Computed values

Ag$_{2}$GeTe$_{3}$ [Cc], gap: HSE06, wavelength: 589, thickness: 500; r²SCAN+rVV10 with independent particles and HSE06's gap, where absorption reaches 1 per μm; photon energy at α = 1 × 10⁴ cm⁻¹: 0.51 eV
vacancy-ordered double perovskite Cs$_{2}$PtBr$_{6}$, gap: HSE06, wavelength: 589, thickness: 500; r²SCAN+rVV10 with independent particles and HSE06's gap, where absorption reaches 1 per μm (remark: by direct transitions alone, 0.58 eV above the indirect gap); photon energy at α = 1 × 10⁴ cm⁻¹: 2.84 eV
ordered ZrSe$_{2.25}$S$_{0.75}$ [Pm], gap: HSE06, wavelength: 589, thickness: 500; r²SCAN+rVV10 with independent particles and HSE06's gap, where absorption reaches 1 per μm (remark: by direct transitions alone, 0.37 eV above the indirect gap); photon energy at α = 1 × 10⁴ cm⁻¹: 1.65 eV
La$_{2}$ZnPtO$_{6}$ [P2$_{1}$/c], gap: HSE06, wavelength: 589, thickness: 500; r²SCAN with independent particles and HSE06's gap, where absorption reaches 1 per μm; photon energy at α = 1 × 10⁴ cm⁻¹: 3.81 eV